Q: What does LAK with a full core hole on r²SCAN geometries give for an O atom (neighbours Zn at 1.85 Å (which has 4 O), Zn at 1.96 Å (4 O), In at 2.04 Å (5 O)) in low-density a-InGaZnO₄ model with ρ = 5.24 g·cm⁻³ (defect-free, melt-quenched sample 4, broadened by 1 eV, energy scale aligned to the experimental peak of ZnO) (remark: such values missed their lab check; a learned potential made the glass)?
A: The onset of the O K-edge absorption (where the cross-section reaches 0.25 Mb) is 531.17 eV, the centroid of the O K-edge absorption (over 528 to 548 eV) is 538.77 eV, the peak energy of the O K-edge absorption (1st of 2 peaks) is 534.5 eV and the peak energy of the O K-edge absorption (2nd of 2 peaks) is 543.5 eV.